{"formula": "TiNbCo10", "sg": "C2/m", "xc": "SOGGA11", "remark": "doubtful: it includes the strain energy of another functional's geometry", "enthalpy of mixing ΔH_mix from the Cmmm end members TiCo5 and NbCo5 [meV/atom]": -2.877}